DFT results

4-formula-unit SrTiO<sub>3</sub> perovskite supercell with 1 Zr substituted for Ti, stress-free, space group P1
functional: r²SCAN+rVV10
remark: not checked against measurements; its symmetry isn't settled
share of O in the valence band edge: 0.98
share of Ti in the conduction band edge: 0.94

wurtzite Ga0.75Sc0.25N with In on 2.08% of the cation sites, stress-free, one quasi-random Ga35Sc12InN48 cell
functional: r²SCAN+rVV10
effective coordination number of Ga: 4.0
mean bond length of Ga: 1.956 Å
effective coordination number of Sc: 4.0
mean bond length of Sc: 2.076 Å
effective coordination number of In: 4.0
mean bond length of In: 2.122 Å

AlN(10-10) slab whose top Al atoms each carry one NH<sub>2</sub> and whose top N atoms each carry one H, reaction N-AlMe(OiPr)* + N → N-Al(OiPr)(CH2)* + NH (hydrogen abstraction by a radical; following N-H* + AlMe2(OiPr) → N-AlMe(OiPr)* + CH4; the grafted Al is bonded to one N and one NH2 of the surface), 0.93 nm² cell
functional: transition-state theory on RPBE//r²SCAN+rVV10
remark: not checked against measurements; the products lie above the transition state
log10 of the rate of crossing the barrier in s⁻¹ (from the gas at 1 Torr, per free site, 100 °C): -2.2
log10 of the rate of crossing the barrier in s⁻¹ (from the gas at 1 Torr, per free site, 200 °C): -0.7
log10 of the rate of crossing the barrier in s⁻¹ (from the gas at 1 Torr, per free site, 300 °C): 0.3
log10 of the rate of crossing the barrier in s⁻¹ (from the gas at 1 Torr, per free site, 400 °C): 1.0

CuAl (space group C2/m), randomly placed Al atoms on Cu sites, 3.0 per 100 lattice sites, or 6% of the Cu sites
functional: GGA-PBEsol
shortest distance from Cu to the nearest Cu: 2.50 Å
shortest distance from Cu to the nearest Al: 2.34 Å
shortest distance from Al to the nearest Al: 2.52 Å

Al<sub>2</sub>O<sub>3</sub> (amorphous, bare surface), reaction MoCl5 → MoCl4* + Cl* at a full inhibitor layer of (dimethylamino)trimethylsilane (bound by SiMe3(NMe2) → SiC4H12N* + CH3*; 0.9 per nm²), 1.11 nm² cell, gas at 10 Pa
functional: transition-state theory on rev-vdW-DF2//r²SCAN+rVV10
remark: not checked against measurements; an unconfirmed saddle; one patch of a glass that a learned potential made; the product can fall back, so it assumes a further step that takes 1 s; with estimated vibrations
log10 of the net rate per site in s⁻¹, ignoring competing reactions (250 °C): -2.5
log10 of the net rate per site in s⁻¹, ignoring competing reactions (400 °C): -5.1
log10 of the net rate per site in s⁻¹, ignoring competing reactions (550 °C): -6.8

Si–C bond scission in SiF<sub>3</sub>-CH<sub>3</sub>, a molecular model of low-k organosilicate glass, via acidic hydrolysis with H<sub>3</sub>O⁺ in water, 4 further explicit waters, etchant at 1 mol/L, associative path
functional: LC-ωPBE-D3(BJ)/SMD//B3LYP-D4
remark: this method missed its lab check; the change with temperature is unreliable; probably too high, as the hydronium must stay beside the bond
log10 of the Eyring rate per bond in s⁻¹ (80 °C, 1 mol/L of etchant): -13.6
log10 of the Eyring rate per bond in s⁻¹ (160 °C, 1 mol/L of etchant): -10.6

penetration of atomic hydrogen into the silicon-terminated (111) surface of CoSi<sub>2</sub>, the most weakly bound atom of an adsorbed layer of 10.1 H atoms/nm² (5 per cell), with the others left on the surface, from its most stable site on the surface to that up to 2.58 Å deep, no tunneling
functional: rev-vdW-DF2 + harmonic transition-state theory
remark: not checked against measurements; the thin clean slab is slightly more stable with its upper planes slid; rough, as the saddle is mainly a motion of other atoms; the saddle leads to a state with another adatom moved
log10 of the rate constant in s⁻¹ (200 °C): -4.9
log10 of the rate constant in s⁻¹ (300 °C): -1.8
log10 of the rate constant in s⁻¹ (400 °C): 0.4

Al(dmap)Cl adsorbed on Al/Ni-terminated NiAl(110), dmap: 1-dimethylamino-2-propoxide
functional: RPBE//rev-vdW-DF2
remark: the same calculation in rev-vdW-DF2 missed its lab check
formation energy (against Al(s), CH4(g), H2O(g), NH3(g), HCl(g) and H2(g)): 2.71 eV

dissociative attachment process e + SnClI → I + SnCl⁻ in the gas phase
functional: r²SCAN-D4//ωB97X-D3(BJ)
remark: not checked against measurements
thermochemical threshold energy at 0 K: 1.31 eV

H<sub>2</sub>* → 2 H* on CH<sub>2</sub>CHCH<sub>2</sub>-precovered Ir(111) (2.9 CH<sub>2</sub>CHCH<sub>2</sub>/nm²), 1.03 nm² cell
functional: RPBE//rev-vdW-DF2
remark: the saddle is mainly another motion than the bond's breaking; the clean surface's value is doubtful
energy of the transition state less that on the clean surface, both relative to the gas: 0.13 eV

Al(CH<sub>3</sub>)<sub>2</sub>ClF* → Al(CH<sub>3</sub>)<sub>2</sub>F* + Cl* on Al/Ir-terminated IrAl(110)
functional: r²SCAN+rVV10//rev-vdW-DF2
remark: the same calculation in rev-vdW-DF2 missed its lab check; only an estimate, as no saddle converged
activation barrier from the adsorbed reactant: 0.46 eV

clean Co(0001) surface versus an a-SiO<sub>2</sub> surface with 4.1 OH groups per nm², initial uptake of MoCl5 after the inhibitor (dimethylamino)trimethylsilane (100 Pa; a full layer wherever it stays), precursor at 10 Pa
functional: transition-state theory on rev-vdW-DF2//r²SCAN+rVV10 (no better than guessing on published processes)
remark: this method missed its lab check on sticking probabilities; first steps on ideal surfaces, not a film's selectivity; one patch of a glass that a learned potential made; the slab has a lower form; this approach missed its lab check on selectivity; uptake on Co(0001) is rough
log10 of the uptake rate on Co(0001) over that on SiO2 (250 °C): 17.3

Ti-doped orthorhombic Pbcn HfO<sub>2</sub> with 37.5% of cation sites doped, stress-free, one quasi-random Hf20Ti12O64 cell
functional: r²SCAN+rVV10
volume per cation site: 34.16 Å³

clean platinum (111) surface, reaction SiMe3(NMe2) → SiMe3* + NMe2* (dissociative adsorption), 1.07 nm² cell
functional: r²SCAN+rVV10
remark: its electronic state is in doubt
zero-point correction to the activation barrier (from the adsorbed state): -0.04 eV
zero-point correction to the transition-state energy (relative to the separated reactants): -0.05 eV
zero-point correction to the adsorption energy before reaction: -0.02 eV
zero-point correction to the reaction energy (from the separated reactants to the product): -0.05 eV

TiCl<sub>4</sub>/diamond(100)-2×1 (bare, symmetric dimers), coverage 0.99 per nm², intact
functional: r²SCAN+rVV10
remark: partly dissociated, with a bond stretched by over 18%
shortest bond from adsorbate Ti to surface C: 2.10 Å
shortest bond from adsorbate Cl to surface C: 1.81 Å
largest change in Ti-Cl bond length on adsorption: 0.489 Å

Si(100)-(2×1), with one H on each dimer atom, reaction Si-H* + Mo(NMe2)4 → Si-NMe2* + MoH(NMe2)3 (Mo(NMe2)4 = tetrakis(dimethylamido)molybdenum), 1.18 nm² cell, gas at 10 Pa
functional: transition-state theory on r²SCAN+rVV10
remark: this method missed its lab check on sticking probabilities; an electron probably moves on adsorption; from a constrained structure, not a true saddle; with estimated vibrations
log10 of the net rate per site in s⁻¹, ignoring competing reactions (150 °C): -5.0
log10 of the net rate per site in s⁻¹, ignoring competing reactions (250 °C): -4.3
log10 of the net rate per site in s⁻¹, ignoring competing reactions (350 °C): -3.7
log10 of the net rate per site in s⁻¹, ignoring competing reactions (450 °C): -3.3

OH-terminated amorphous SiO<sub>2</sub> (4.1 OH nm⁻²), reaction MoOF4 → MoOF3* + F* at a full inhibitor layer of bis(dimethylamino)dimethylsilane (bound by SiMe2(NMe2)2 + H* → SiC4H12N* + C2H7N; 2.1 per nm²), less one molecule per cell,, 1.45 nm² cell, gas at 10 Pa
functional: transition-state theory on optB88-vdW//r²SCAN+rVV10
remark: not checked against measurements; one patch of a glass that a learned potential made; the product can fall back, so it assumes a further step that takes 1 s; the reference layer relaxed to a lower form; the slab has a lower form; with estimated vibrations
log10 of the net rate per site in s⁻¹, ignoring competing reactions (250 °C): -9.6
log10 of the net rate per site in s⁻¹, ignoring competing reactions (400 °C): -7.7
log10 of the net rate per site in s⁻¹, ignoring competing reactions (550 °C): -8.2

surface reaction CH<sub>3</sub>CH(CH<sub>3</sub>)NCHCNC(CH<sub>2</sub>)CH<sub>3</sub>(ads) + O(ads) → CH<sub>3</sub>CH(CH<sub>3</sub>)NCHCNC(CH<sub>2</sub>)CH<sub>2</sub>(ads) + OH(ads) on Ni(111)
functional: rev-vdW-DF2
remark: the barrier may be too low, as DFT didn't follow the whole path
C-H distance in the transition state (breaking bond): 1.54 Å
H-O distance in the transition state (forming bond): 1.11 Å
magnitude of the transition state's imaginary frequency (rigid slab): 638 cm-1
net Bader charge on the adsorbate in the transition state: -1.55 e
zero-point correction to the forward barrier: -0.13 eV

pristine molybdenum (110) substrate, surface Mo atom (bonded to 10 Mo, and to Cl of the adsorbate; level with the adsorbate-free surface's top heavy atom; one of 6 alike) beside the adsorbed product of the step MoCl5 → MoCl4* + Cl*, coverage 0.89 per nm²
functional: r²SCAN+rVV10
remark: the product may have lower forms
shortest bond length Mo-Mo: 2.62 Å
longest bond length Mo-Mo: 3.16 Å
bond length Mo-Cl (to the adsorbate): 2.76 Å

wurtzite-phase Al<sub>0.67</sub>Sc<sub>0.33</sub>N(0001) layer between two molybdenum (110) contacts held at the same potential, 8 cation planes thick, ordered alloy with zigzag chains of the rarer cation, bcc Mo strained to fit the film, abrupt single-domain model, with 2/3 N added for each outermost cation at its top interface, polarized toward the top interface
functional: r²SCAN+rVV10
remark: not checked against measurements
shift of the top interface's electron barrier from the stoichiometric interface's: 0.21 eV

hydroxylated m-ZrO<sub>2</sub>(-111) at a bridging OH coverage of 4.5 nm⁻², C atom (in C5HF6O2; bonded to 3 F and C; one of 2 alike) of reacted hexafluoroacetylacetone (enol) (split into C5HF6O2 (on Zr) and H (on O)), coverage 0.75 per nm²
functional: r²SCAN ΔSCF on r²SCAN+rVV10 geometries
remark: not checked against measurements; other products may be lower
core-level C 1s binding-energy shift (relative to C bonded to 3 F and C in gaseous Hhfac, 1.32, 1.34, 1.35 and 1.54 Å from its heavy neighbours): -1.31 eV
initial-state part of the C 1s shift (relative to C bonded to 3 F and C in gaseous Hhfac, 1.32, 1.34, 1.35 and 1.54 Å from its heavy neighbours): -0.15 eV
final-state (screening) part of the C 1s shift (relative to C bonded to 3 F and C in gaseous Hhfac, 1.32, 1.34, 1.35 and 1.54 Å from its heavy neighbours): -1.16 eV

tetragonal P42/nmc ZrO<sub>2</sub> with Ca substituting 9.38% of the cation sites and charge-compensating vacancies on 4.69% of the O sites, stress-free, one quasi-random Zr29Ca3O61 cell
functional: r²SCAN
remark: not checked against measurements
computed band gap (counting any defect levels): 4.49 eV

Ni on the Si sublattice at the (011) twin in C54 TiSi<sub>2</sub>, 0.88 solute atoms per nm², with a the shortest axis and c the longest
functional: PBEsol + Landauer transport
remark: the same calculation in r2SCAN missed its lab check on pure metals' clean boundaries; may not be converged
specific resistance added to the clean boundary's: 0.319 fΩ m²
specific resistance: 1.10 fΩ m²
mean electron reflection probability: 40.2 %
Landauer conductance per area: 0.3653 ×10¹⁵ S/m²

H-passivated 4H-SiC(0001) with one H per top-layer Si atom, band of the antisymmetric Mo-O stretch of O bonded to Mo (one mode per cell) at the reacting site after the step Si-H* + MoO2Cl2 → Si-MoO2Cl* + HCl, 1.0 nm² cell
functional: GGA-PBEsol
remark: not checked against measurements; the product may have lower forms; rough, from few k-points
infrared intensity (per cell, summed over both in-plane directions): 230 km/mol

tetragonal MoSi<sub>2</sub> (space group No. 139), vacancy-mediated Si self-diffusion jump, 2.58 Å jump with fractional vector 0, 0, 0.33
functional: LAK + a wind-force scattering model
remark: the same calculation in r2SCAN missed its lab check; the scattering model may not suit this case; may be far off, as the crystal has few carriers; its sign is often wrong in transition metals
electron-wind coefficient K, the wind's effective charge times the resistivity (negative if pushed along the electron flow) (current along the jump): 25 μΩ cm

a Ge dangling bond (backed by two Ge and one O) near the interface of HfO2 on Ge(001), 0.4 Å into the Ge from interface 2, the lower (001) face of Ge against HfO2, total charge 0, reaction: Ge• + H2 → Ge-H + H
functional: r²SCAN
remark: one path at one site in one model; the released atom ends up bonded, not free; the start is hardly a minimum; not checked against measurements
energy of the initial state relative to the neutral dangling bond alone and H2 in the gas: 0.79 eV

wurtzite-type CoO(0001) surface with a bridging OH coverage of 5.7 nm⁻² (model of the native oxide of Co), reaction Ru(EtCp)2 → C14H17Ru* + H* (by C-H scission, and then H2O leaves to the gas; Ru(EtCp)2 = bis(ethylcyclopentadienyl)ruthenium) at a full inhibitor layer of acetylacetone (enol) (bound by Hacac + OH* → C5H7O2* + H2O; 2.8 per nm²), 1.40 nm² cell
functional: HSE06-D3(BJ)//r²SCAN+rVV10
remark: not checked against measurements; from a constrained structure, not a true saddle; other bonds change too; the highest top is that of the by-product's leaving; the true top may be higher
transition-state energy (relative to the separated reactants): 2.80 eV
activation barrier (from the adsorbed state): 3.55 eV
energy of an earlier top, at which the bonds change (relative to the separated reactants): 1.89 eV

pristine RuAl (110) facet, Al atom (in CH3AlCl; bonded to C and Cl, and to 2 Ru of the surface) of reacted AlMeCl2 (split into CH3AlCl (on Ru) and Cl (on Al and Ru)), coverage 1.00 per nm²
functional: r²SCAN ΔSCF on r²SCAN+rVV10 geometries
remark: not checked against measurements; other products may be lower
core-level Al 2p3/2 binding-energy shift (relative to Al bonded to C and 2 Cl in gaseous AlMeCl2, after adding the adsorbate-free surface's work function): -3.94 eV
initial-state part of the Al 2p3/2 shift (relative to Al bonded to C and 2 Cl in gaseous AlMeCl2, after adding the adsorbate-free surface's work function): -0.86 eV
final-state (screening) part of the Al 2p3/2 shift (relative to Al bonded to C and 2 Cl in gaseous AlMeCl2, after adding the adsorbate-free surface's work function): -3.08 eV

gaseous Y(MeCp)2⁺, singlet, cation of: bis(methylcyclopentadienyl)yttrium
functional: ωB97X-D3(BJ)
shortest Y-C distance (center to ligand): 2.524 Å
longest Y-C distance (center to ligand): 2.563 Å
MeCp-Y-MeCp angle: 138 degrees

gaseous WCl4⁻, quartet, anion of: tungsten tetrachloride
functional: r²SCAN-D4//ωB97X-D3(BJ)
remark: the doublet is spin-contaminated, so the true gap may differ much
electronic energy of the doublet relative to the quartet: 0.24 eV

orthorhombic CaMgPd (space group No. 62), r2SCAN structure, axes b < a < c
functional: r²SCAN + SOC
ballistic conductance per area (across the (111) plane): 0.481 ×10¹⁵ S/m²

adsorbate-free Ge(001)-(2×1) strained biaxially by +1.5% in the surface plane, reaction SiHCl3(g) → SiHCl2* + Cl* (dissociative adsorption; the two halves go to facing atoms of two dimer rows) at whichever two nearby dimer atoms give the lowest path (bare Ge and bare Ge), 2.64 nm² cell
functional: rev-vdW-DF2//r²SCAN+rVV10
remark: not checked against measurements
adsorption energy before reaction (negative if bound): -0.42 eV
reaction energy (from the separated reactants to the product): -1.07 eV
reaction energy (from the separated reactants to the product, at the best site found): -1.37 eV